Relaxed structures from a DFT study of a neutral Bi atom on Si's site in clean Si(001)-2×1, with its top layer of Sb

They can include metastable forms and reference structures, such as a clean host or a free molecule. Learned potentials proposed many of the starting structures, and made any amorphous part.

A slab (BiH32Sb16Si207, net moment 1 μB), relaxed in r2SCAN+rVV10 with the first 64 atoms held:
256
Lattice="15.3748 0 0 0 15.3748 0 0 0 32.5" pbc="T T F"
H 1.133 1.922 6
H 2.711 1.922 6
H 4.977 1.922 6
H 6.554 1.922 6
H 8.82 1.922 6
H 10.398 1.922 6
H 12.664 1.922 6
H 14.242 1.922 6
H 1.133 5.766 6
H 2.711 5.766 6
H 4.977 5.766 6
H 6.554 5.766 6
H 8.82 5.766 6
H 10.398 5.766 6
H 12.664 5.766 6
H 14.242 5.766 6
H 1.133 9.609 6
H 2.711 9.609 6
H 4.977 9.609 6
H 6.554 9.609 6
H 8.82 9.609 6
H 10.398 9.609 6
H 12.664 9.609 6
H 14.242 9.609 6
H 1.133 13.453 6
H 2.711 13.453 6
H 4.977 13.453 6
H 6.554 13.453 6
H 8.82 13.453 6
H 10.398 13.453 6
H 12.664 13.453 6
H 14.242 13.453 6
Si 0 1.922 6.968
Si 3.844 1.922 6.968
Si 7.687 1.922 6.968
Si 11.531 1.922 6.968
Si 0 5.766 6.968
Si 3.844 5.766 6.968
Si 7.687 5.766 6.968
Si 11.531 5.766 6.968
Si 0 9.609 6.968
Si 3.844 9.609 6.968
Si 7.687 9.609 6.968
Si 11.531 9.609 6.968
Si 0 13.453 6.968
Si 3.844 13.453 6.968
Si 7.687 13.453 6.968
Si 11.531 13.453 6.968
Si 0 0 8.327
Si 3.844 0 8.327
Si 7.687 0 8.327
Si 11.531 0 8.327
Si 0 3.844 8.327
Si 3.844 3.844 8.327
Si 7.687 3.844 8.327
Si 11.531 3.844 8.327
Si 0 7.687 8.327
Si 3.844 7.687 8.327
Si 7.687 7.687 8.327
Si 11.531 7.687 8.327
Si 0 11.531 8.327
Si 3.844 11.531 8.327
Si 7.687 11.531 8.327
Si 11.531 11.531 8.327
Si 1.922 0 9.682
Si 5.766 0 9.687
Si 9.609 0 9.681
Si 13.452 0.001 9.686
Si 1.922 3.843 9.682
Si 5.766 3.844 9.687
Si 9.609 3.844 9.681
Si 13.453 3.844 9.687
Si 1.922 7.688 9.682
Si 5.766 7.688 9.687
Si 9.609 7.688 9.681
Si 13.453 7.688 9.687
Si 1.922 11.531 9.682
Si 5.766 11.531 9.687
Si 9.609 11.531 9.681
Si 13.452 11.53 9.686
Si 1.922 1.921 11.039
Si 5.767 1.922 11.048
Si 9.609 1.922 11.037
Si 13.452 1.922 11.049
Si 1.922 5.766 11.038
Si 5.766 5.766 11.048
Si 9.609 5.766 11.037
Si 13.452 5.766 11.047
Si 1.922 9.61 11.039
Si 5.767 9.609 11.048
Si 9.609 9.609 11.038
Si 13.452 9.61 11.049
Si 1.922 13.453 11.039
Si 5.766 13.453 11.047
Si 9.608 13.453 11.036
Si 13.449 13.453 11.044
Si 0.005 1.921 12.403
Si 3.84 1.921 12.402
Si 7.694 1.922 12.402
Si 11.524 1.922 12.402
Si 0.005 5.766 12.4
Si 3.839 5.766 12.401
Si 7.694 5.766 12.402
Si 11.524 5.766 12.402
Si 0.006 9.61 12.403
Si 3.84 9.61 12.402
Si 7.694 9.61 12.402
Si 11.524 9.61 12.402
Si 0.001 13.453 12.396
Si 3.84 13.453 12.401
Si 7.694 13.453 12.401
Si 11.522 13.453 12.4
Si 3.84 -0.001 13.761
Si 7.698 -0.001 13.761
Si 11.518 -0.001 13.761
Si 0.008 3.845 13.76
Si 3.837 3.844 13.76
Si 7.697 3.844 13.761
Si 11.52 3.844 13.761
Si 0.008 7.687 13.76
Si 3.837 7.688 13.761
Si 7.697 7.687 13.761
Si 11.52 7.688 13.761
Si 0.005 11.535 13.758
Si 3.839 11.532 13.761
Si 7.698 11.532 13.761
Si 11.519 11.532 13.761
Si 0.005 15.37 13.758
Si 5.771 -0.001 15.105
Si 9.608 -0.001 15.143
Si 13.448 -0.001 15.1
Si 1.922 3.844 15.135
Si 5.768 3.844 15.102
Si 9.608 3.844 15.142
Si 13.451 3.845 15.1
Si 1.922 7.688 15.136
Si 5.768 7.688 15.102
Si 9.608 7.688 15.142
Si 13.451 7.687 15.1
Si 1.922 11.538 15.13
Si 5.771 11.532 15.105
Si 9.608 11.532 15.143
Si 13.449 11.533 15.1
Si 1.921 15.366 15.129
Si 13.445 1.923 16.449
Si 13.447 9.61 16.449
Si 1.913 1.912 16.487
Si 5.769 1.922 16.453
Si 9.607 1.922 16.509
Si 1.925 5.766 16.504
Si 5.768 5.766 16.453
Si 9.609 5.766 16.511
Si 13.449 5.766 16.453
Si 1.916 9.618 16.491
Si 5.77 9.609 16.454
Si 9.607 9.61 16.51
Si 1.939 13.452 16.507
Si 5.777 13.453 16.46
Si 9.61 13.453 16.513
Si 13.453 13.453 16.453
Si 3.859 1.906 17.814
Si 7.66 1.925 17.847
Si 11.555 1.927 17.843
Si 15.342 1.916 17.825
Si 3.875 5.765 17.838
Si 7.659 5.766 17.844
Si 11.557 5.767 17.846
Si 15.346 5.766 17.832
Si 3.862 9.622 17.819
Si 7.66 9.607 17.849
Si 11.557 9.607 17.842
Si 15.343 9.615 17.826
Si 11.56 13.454 17.844
Si 15.357 13.453 17.824
Si 3.89 13.451 17.852
Si 7.665 13.452 17.856
Si 3.902 0.007 19.203
Si 7.655 0.007 19.212
Si 11.577 0.005 19.2
Si 3.865 3.82 19.169
Si 7.648 3.849 19.209
Si 11.56 3.848 19.21
Si 15.326 3.837 19.181
Si 3.869 7.707 19.174
Si 7.649 7.683 19.211
Si 11.562 7.687 19.209
Si 15.327 7.694 19.182
Si 3.907 11.522 19.207
Si 7.657 11.524 19.214
Si 11.579 11.529 19.201
Si 15.35 11.537 19.184
Si 15.347 15.37 19.184
Si 9.619 0.014 20.485
Si 1.91 3.835 20.453
Si 9.602 3.854 20.506
Si 1.912 7.695 20.455
Si 9.605 7.686 20.506
Si 1.935 11.531 20.464
Si 9.622 11.52 20.488
Si 1.932 15.373 20.463
Si 5.735 3.803 20.601
Si 13.454 3.839 20.632
Si 5.74 7.72 20.61
Si 13.455 7.694 20.633
Si 13.473 11.543 20.622
Si 13.47 15.366 20.623
Si 5.781 0.016 20.662
Si 5.785 11.509 20.668
Si 1.936 1.92 21.787
Si 9.628 1.932 21.83
Si 1.851 5.764 21.763
Si 9.642 5.771 21.848
Si 1.941 9.61 21.788
Si 9.632 9.604 21.838
Si 1.934 13.452 21.79
Si 9.625 13.455 21.793
Si 5.528 5.756 21.855
Si 13.483 1.906 22.012
Si 13.448 5.766 22.017
Si 13.488 9.629 22.01
Si 5.773 13.452 22.032
Si 13.468 13.455 22.029
Si 5.801 1.94 22.075
Si 5.811 9.584 22.085
Si 0.128 1.914 23.246
Si 11.473 1.905 23.25
Si 0.077 5.766 23.25
Si 3.632 5.763 23.218
Si 0.132 9.615 23.246
Si 7.808 13.457 23.236
Si 3.741 1.925 23.254
Si 7.847 1.949 23.331
Si 11.459 5.769 23.286
Si 3.746 9.604 23.256
Si 7.858 9.59 23.349
Si 11.483 9.634 23.25
Si 0.126 13.453 23.251
Si 3.741 13.451 23.255
Si 11.436 13.454 23.253
Bi 7.637 5.803 23.621
Sb 0.457 -0.001 24.936
Sb 3.406 0.002 24.936
Sb 0.426 3.841 24.927
Sb 3.375 3.854 24.922
Sb 0.427 7.689 24.928
Sb 3.377 7.674 24.921
Sb 0.459 11.531 24.935
Sb 3.408 11.528 24.937
Sb 11.106 11.543 24.944
Sb 8.157 11.574 24.948
Sb 8.151 15.347 24.94
Sb 11.101 15.369 24.941
Sb 11.323 3.813 24.957
Sb 11.362 7.727 24.957
Sb 8.449 3.558 25.293
Sb 8.507 8.019 25.337

A slab (BiH32Sb16Si207, net moment 1 μB), relaxed in r2SCAN+rVV10 with the first 64 atoms held:
256
Lattice="15.3748 0 0 0 15.3748 0 0 0 32.5" pbc="T T F"
H 1.133 1.922 6
H 2.711 1.922 6
H 4.977 1.922 6
H 6.554 1.922 6
H 8.82 1.922 6
H 10.398 1.922 6
H 12.664 1.922 6
H 14.242 1.922 6
H 1.133 5.766 6
H 2.711 5.766 6
H 4.977 5.766 6
H 6.554 5.766 6
H 8.82 5.766 6
H 10.398 5.766 6
H 12.664 5.766 6
H 14.242 5.766 6
H 1.133 9.609 6
H 2.711 9.609 6
H 4.977 9.609 6
H 6.554 9.609 6
H 8.82 9.609 6
H 10.398 9.609 6
H 12.664 9.609 6
H 14.242 9.609 6
H 1.133 13.453 6
H 2.711 13.453 6
H 4.977 13.453 6
H 6.554 13.453 6
H 8.82 13.453 6
H 10.398 13.453 6
H 12.664 13.453 6
H 14.242 13.453 6
Si 0 1.922 6.968
Si 3.844 1.922 6.968
Si 7.687 1.922 6.968
Si 11.531 1.922 6.968
Si 0 5.766 6.968
Si 3.844 5.766 6.968
Si 7.687 5.766 6.968
Si 11.531 5.766 6.968
Si 0 9.609 6.968
Si 3.844 9.609 6.968
Si 7.687 9.609 6.968
Si 11.531 9.609 6.968
Si 0 13.453 6.968
Si 3.844 13.453 6.968
Si 7.687 13.453 6.968
Si 11.531 13.453 6.968
Si 0 0 8.327
Si 3.844 0 8.327
Si 7.687 0 8.327
Si 11.531 0 8.327
Si 0 3.844 8.327
Si 3.844 3.844 8.327
Si 7.687 3.844 8.327
Si 11.531 3.844 8.327
Si 0 7.687 8.327
Si 3.844 7.687 8.327
Si 7.687 7.687 8.327
Si 11.531 7.687 8.327
Si 0 11.531 8.327
Si 3.844 11.531 8.327
Si 7.687 11.531 8.327
Si 11.531 11.531 8.327
Si 1.922 0 9.682
Si 5.766 0 9.687
Si 9.609 0 9.681
Si 13.452 0.001 9.686
Si 1.922 3.843 9.682
Si 5.766 3.844 9.687
Si 9.609 3.844 9.681
Si 13.453 3.843 9.687
Si 1.922 7.688 9.682
Si 5.766 7.687 9.687
Si 9.609 7.687 9.681
Si 13.453 7.688 9.687
Si 1.922 11.531 9.682
Si 5.766 11.531 9.687
Si 9.609 11.531 9.681
Si 13.452 11.53 9.686
Si 1.923 1.921 11.039
Si 5.767 1.922 11.048
Si 9.609 1.922 11.037
Si 13.453 1.922 11.049
Si 1.922 5.766 11.038
Si 5.766 5.766 11.047
Si 9.609 5.766 11.037
Si 13.452 5.766 11.047
Si 1.923 9.61 11.039
Si 5.767 9.609 11.047
Si 9.609 9.609 11.037
Si 13.453 9.61 11.049
Si 1.922 13.453 11.039
Si 5.767 13.453 11.046
Si 9.608 13.453 11.036
Si 13.449 13.453 11.044
Si 0.006 1.921 12.403
Si 3.84 1.921 12.402
Si 7.694 1.922 12.402
Si 11.524 1.922 12.402
Si 0.005 5.765 12.4
Si 3.839 5.766 12.401
Si 7.694 5.765 12.402
Si 11.524 5.766 12.401
Si 0.006 9.61 12.403
Si 3.84 9.61 12.402
Si 7.695 9.609 12.402
Si 11.524 9.61 12.402
Si 0.001 13.453 12.396
Si 3.841 13.453 12.401
Si 7.694 13.453 12.401
Si 11.523 13.453 12.4
Si 3.84 -0.001 13.761
Si 7.698 -0.001 13.761
Si 11.519 -0.001 13.761
Si 0.008 3.845 13.76
Si 3.837 3.844 13.76
Si 7.698 3.844 13.761
Si 11.52 3.844 13.761
Si 0.008 7.686 13.76
Si 3.837 7.687 13.76
Si 7.698 7.687 13.761
Si 11.52 7.687 13.761
Si 0.006 11.536 13.758
Si 3.84 11.531 13.761
Si 7.698 11.532 13.761
Si 11.519 11.532 13.76
Si 0.006 15.371 13.759
Si 5.771 -0.001 15.105
Si 9.608 -0.001 15.143
Si 13.449 -0.001 15.1
Si 1.923 3.844 15.136
Si 5.768 3.844 15.102
Si 9.609 3.844 15.142
Si 13.451 3.845 15.1
Si 1.923 7.687 15.136
Si 5.768 7.687 15.102
Si 9.609 7.687 15.142
Si 13.451 7.686 15.1
Si 1.922 11.539 15.13
Si 5.771 11.532 15.104
Si 9.608 11.532 15.143
Si 13.448 11.532 15.1
Si 1.922 15.367 15.13
Si 13.446 1.922 16.45
Si 13.446 9.608 16.45
Si 1.915 1.913 16.489
Si 5.769 1.923 16.454
Si 9.607 1.922 16.51
Si 1.925 5.766 16.504
Si 5.768 5.766 16.453
Si 9.61 5.765 16.511
Si 13.449 5.765 16.453
Si 1.914 9.618 16.489
Si 5.769 9.609 16.454
Si 9.607 9.609 16.51
Si 1.94 13.453 16.507
Si 5.777 13.453 16.46
Si 9.61 13.453 16.513
Si 13.453 13.453 16.452
Si 3.861 1.908 17.817
Si 7.661 1.925 17.848
Si 11.556 1.926 17.843
Si 15.343 1.916 17.825
Si 3.876 5.766 17.838
Si 7.659 5.765 17.844
Si 11.558 5.765 17.846
Si 15.347 5.765 17.832
Si 3.861 9.624 17.816
Si 7.661 9.606 17.848
Si 11.556 9.605 17.843
Si 15.343 9.615 17.825
Si 11.561 13.453 17.843
Si 15.358 13.453 17.823
Si 3.891 13.453 17.852
Si 7.665 13.453 17.855
Si 3.904 0.009 19.206
Si 7.656 0.007 19.212
Si 11.578 0.003 19.2
Si 3.867 3.823 19.172
Si 7.649 3.848 19.209
Si 11.561 3.847 19.211
Si 15.326 3.836 19.181
Si 3.867 7.709 19.171
Si 7.649 7.682 19.209
Si 11.561 7.684 19.211
Si 15.326 7.694 19.181
Si 3.904 11.523 19.205
Si 7.656 11.524 19.212
Si 11.578 11.527 19.199
Si 15.348 11.536 19.183
Si 15.348 15.369 19.183
Si 1.933 -0.001 20.463
Si 9.622 0.012 20.485
Si 1.91 3.836 20.455
Si 9.602 3.851 20.508
Si 1.911 7.695 20.454
Si 9.602 7.679 20.508
Si 1.933 11.532 20.463
Si 9.622 11.518 20.485
Si 5.739 3.807 20.607
Si 13.455 3.837 20.632
Si 5.739 7.725 20.605
Si 13.455 7.693 20.633
Si 13.472 11.541 20.622
Si 13.473 15.364 20.622
Si 5.784 0.02 20.665
Si 5.783 11.512 20.665
Si 1.938 1.92 21.788
Si 9.63 1.929 21.834
Si 1.849 5.766 21.764
Si 1.938 9.611 21.788
Si 9.629 9.602 21.833
Si 1.934 13.453 21.791
Si 9.624 13.452 21.791
Si 5.529 5.767 21.856
Si 9.635 5.765 21.854
Si 13.486 1.903 22.01
Si 13.447 5.765 22.015
Si 13.485 9.628 22.011
Si 5.771 13.453 22.031
Si 13.467 13.452 22.029
Si 5.806 1.944 22.081
Si 5.805 9.588 22.081
Si 0.13 1.915 23.247
Si 11.479 1.901 23.248
Si 3.632 5.766 23.218
Si 0.129 9.616 23.247
Si 11.477 9.629 23.249
Si 7.806 13.453 23.233
Si 3.743 1.926 23.256
Si 7.855 1.944 23.341
Si 0.075 5.766 23.251
Si 11.459 5.764 23.285
Si 3.742 9.605 23.257
Si 7.853 9.586 23.339
Si 0.125 13.453 23.252
Si 3.741 13.453 23.256
Si 11.434 13.452 23.253
Bi 7.632 5.76 23.633
Sb 0.458 -0.001 24.937
Sb 3.406 0.002 24.939
Sb 0.428 3.842 24.93
Sb 3.375 3.856 24.923
Sb 0.426 7.689 24.929
Sb 3.374 7.675 24.924
Sb 0.458 11.531 24.937
Sb 3.406 11.529 24.939
Sb 11.097 11.539 24.943
Sb 8.148 11.567 24.941
Sb 8.151 15.337 24.942
Sb 11.1 15.366 24.942
Sb 11.348 3.808 24.956
Sb 11.343 7.721 24.956
Sb 8.485 3.526 25.323
Sb 8.479 7.998 25.316

A slab (BiH32Sb16Si207, net moment 1 μB), relaxed in r2SCAN+rVV10 with the first 64 atoms held:
256
Lattice="15.3748 0 0 0 15.3748 0 0 0 32.5" pbc="T T F"
H 1.133 1.922 6
H 2.711 1.922 6
H 4.977 1.922 6
H 6.554 1.922 6
H 8.82 1.922 6
H 10.398 1.922 6
H 12.664 1.922 6
H 14.242 1.922 6
H 1.133 5.766 6
H 2.711 5.766 6
H 4.977 5.766 6
H 6.554 5.766 6
H 8.82 5.766 6
H 10.398 5.766 6
H 12.664 5.766 6
H 14.242 5.766 6
H 1.133 9.609 6
H 2.711 9.609 6
H 4.977 9.609 6
H 6.554 9.609 6
H 8.82 9.609 6
H 10.398 9.609 6
H 12.664 9.609 6
H 14.242 9.609 6
H 1.133 13.453 6
H 2.711 13.453 6
H 4.977 13.453 6
H 6.554 13.453 6
H 8.82 13.453 6
H 10.398 13.453 6
H 12.664 13.453 6
H 14.242 13.453 6
Si 0 1.922 6.968
Si 3.844 1.922 6.968
Si 7.687 1.922 6.968
Si 11.531 1.922 6.968
Si 0 5.766 6.968
Si 3.844 5.766 6.968
Si 7.687 5.766 6.968
Si 11.531 5.766 6.968
Si 0 9.609 6.968
Si 3.844 9.609 6.968
Si 7.687 9.609 6.968
Si 11.531 9.609 6.968
Si 0 13.453 6.968
Si 3.844 13.453 6.968
Si 7.687 13.453 6.968
Si 11.531 13.453 6.968
Si 0 0 8.327
Si 3.844 0 8.327
Si 7.687 0 8.327
Si 11.531 0 8.327
Si 0 3.844 8.327
Si 3.844 3.844 8.327
Si 7.687 3.844 8.327
Si 11.531 3.844 8.327
Si 0 7.687 8.327
Si 3.844 7.687 8.327
Si 7.687 7.687 8.327
Si 11.531 7.687 8.327
Si 0 11.531 8.327
Si 3.844 11.531 8.327
Si 7.687 11.531 8.327
Si 11.531 11.531 8.327
Si 1.922 0 9.682
Si 5.766 0 9.686
Si 9.609 0 9.682
Si 13.453 0.002 9.685
Si 1.922 3.844 9.682
Si 5.765 3.844 9.687
Si 9.609 3.843 9.682
Si 13.453 3.843 9.687
Si 1.922 7.688 9.682
Si 5.766 7.687 9.687
Si 9.609 7.688 9.682
Si 13.453 7.688 9.687
Si 1.922 11.531 9.682
Si 5.766 11.531 9.686
Si 9.609 11.531 9.682
Si 13.453 11.529 9.685
Si 1.922 1.922 11.039
Si 5.765 1.922 11.047
Si 9.609 1.922 11.039
Si 13.453 1.922 11.048
Si 1.922 5.766 11.039
Si 5.766 5.766 11.048
Si 9.609 5.765 11.039
Si 13.453 5.766 11.047
Si 1.922 9.609 11.039
Si 5.766 9.609 11.047
Si 9.609 9.609 11.039
Si 13.453 9.609 11.048
Si 1.922 13.453 11.039
Si 5.766 13.453 11.046
Si 9.609 13.453 11.039
Si 13.453 13.453 11.039
Si 0.006 1.922 12.403
Si 3.839 1.922 12.403
Si 7.692 1.922 12.402
Si 11.526 1.921 12.403
Si 0.005 5.766 12.401
Si 3.838 5.766 12.402
Si 7.693 5.765 12.402
Si 11.526 5.765 12.401
Si 0.005 9.61 12.403
Si 3.839 9.609 12.402
Si 7.692 9.609 12.403
Si 11.525 9.609 12.403
Si 0.001 13.453 12.395
Si 3.84 13.453 12.401
Si 7.691 13.453 12.401
Si 11.53 13.452 12.395
Si 3.837 -0.001 13.761
Si 7.694 0 13.761
Si 0.008 3.845 13.762
Si 3.836 3.844 13.762
Si 7.696 3.844 13.762
Si 11.523 3.844 13.762
Si 0.008 7.687 13.762
Si 3.835 7.687 13.762
Si 7.695 7.687 13.762
Si 11.523 7.686 13.762
Si 0.005 11.536 13.757
Si 3.837 11.531 13.761
Si 7.694 11.532 13.761
Si 11.526 11.535 13.758
Si 0.005 15.371 13.758
Si 11.526 15.37 13.757
Si 5.765 0 15.107
Si 13.453 0.001 15.104
Si 1.922 3.844 15.138
Si 5.766 3.843 15.104
Si 9.609 3.843 15.138
Si 13.453 3.845 15.104
Si 1.922 7.688 15.138
Si 5.765 7.688 15.104
Si 9.609 7.687 15.138
Si 13.453 7.686 15.104
Si 1.919 11.539 15.129
Si 5.766 11.532 15.107
Si 9.612 11.538 15.131
Si 13.453 11.53 15.104
Si 1.919 15.367 15.131
Si 9.612 15.367 15.129
Si 1.913 1.913 16.491
Si 5.766 1.923 16.458
Si 9.618 1.911 16.491
Si 13.453 1.924 16.456
Si 1.924 5.767 16.507
Si 5.766 5.766 16.456
Si 9.607 5.764 16.507
Si 13.453 5.766 16.456
Si 1.913 9.62 16.491
Si 5.765 9.608 16.458
Si 9.618 9.618 16.491
Si 13.453 9.607 16.456
Si 1.929 13.453 16.508
Si 5.766 13.453 16.464
Si 9.602 13.453 16.508
Si 13.453 13.453 16.454
Si 3.858 1.91 17.827
Si 7.674 1.907 17.825
Si 11.557 1.922 17.838
Si 15.349 1.922 17.838
Si 3.873 5.767 17.844
Si 7.658 5.764 17.844
Si 11.556 5.766 17.841
Si 15.35 5.765 17.841
Si 3.857 9.624 17.825
Si 7.673 9.621 17.827
Si 11.556 9.609 17.838
Si 15.349 9.61 17.838
Si 11.553 13.454 17.833
Si 15.353 13.452 17.833
Si 3.875 13.454 17.856
Si 7.656 13.452 17.856
Si 3.889 0.008 19.214
Si 7.645 0.005 19.213
Si 3.856 3.828 19.18
Si 7.676 3.824 19.178
Si 11.565 3.844 19.2
Si 15.34 3.844 19.201
Si 3.855 7.707 19.178
Si 7.676 7.703 19.18
Si 11.566 7.687 19.201
Si 15.341 7.687 19.2
Si 3.886 11.526 19.213
Si 7.642 11.524 19.214
Si 11.566 11.534 19.192
Si 15.339 11.533 19.193
Si 11.567 15.373 19.193
Si 15.34 15.372 19.192
Si 1.921 0.004 20.479
Si 9.612 0.003 20.481
Si 5.767 3.649 20.523
Si 1.919 3.846 20.498
Si 9.611 3.845 20.497
Si 1.92 7.686 20.497
Si 9.612 7.685 20.498
Si 5.764 7.882 20.524
Si 1.919 11.528 20.481
Si 9.61 11.528 20.479
Si 13.453 3.837 20.629
Si 13.453 7.694 20.629
Si 13.452 11.543 20.619
Si 13.454 15.363 20.619
Si 5.764 11.535 20.669
Si 5.768 15.371 20.669
Si 1.916 1.922 21.817
Si 9.616 1.922 21.818
Si 1.875 5.767 21.837
Si 9.656 5.765 21.837
Si 1.916 9.61 21.818
Si 9.615 9.609 21.817
Si 1.921 13.453 21.801
Si 9.611 13.452 21.801
Si 13.454 1.901 22.005
Si 13.453 5.766 22.005
Si 13.452 9.63 22.004
Si 5.766 13.453 22.049
Si 13.453 13.453 22.027
Si 5.768 1.896 22.092
Si 5.763 9.635 22.092
Bi 5.766 5.766 22.175
Si 0.085 1.909 23.251
Si 3.709 1.943 23.3
Si 7.825 1.943 23.303
Si 11.449 1.905 23.251
Si 0.053 5.766 23.271
Si 11.478 5.765 23.271
Si 0.083 9.626 23.251
Si 3.707 9.588 23.303
Si 7.822 9.589 23.3
Si 11.447 9.622 23.251
Si 0.107 13.454 23.257
Si 3.729 13.454 23.263
Si 7.802 13.452 23.263
Si 11.424 13.453 23.257
Si 3.455 5.77 23.526
Si 8.077 5.762 23.527
Sb 11.257 3.818 24.95
Sb 0.275 7.713 24.95
Sb 0.436 11.537 24.945
Sb 11.098 11.534 24.944
Sb 0.434 15.372 24.944
Sb 11.095 15.369 24.945
Sb 0.284 3.821 24.953
Sb 11.248 7.71 24.953
Sb 3.382 11.542 24.954
Sb 8.15 11.54 24.954
Sb 3.382 15.367 24.954
Sb 8.149 15.364 24.954
Sb 3.233 3.775 25.082
Sb 8.308 3.773 25.087
Sb 3.224 7.759 25.087
Sb 8.3 7.756 25.083
